orthorhombic HfZrTi2O8 in Pmmm, +1% biaxial strain in the (001) plane; DFT (r2SCAN); hole mass (harmonic mean over directions): 2.267 m_e; energy relative to the unstrained cell: 4.169 meV/atom; mean in-plane stress, positive in tension: 5.623 GPa
tetragonal zirconia; DFT-PBEsol (remark: doubtful); hole mass (harmonic mean over directions): 1.575 m_e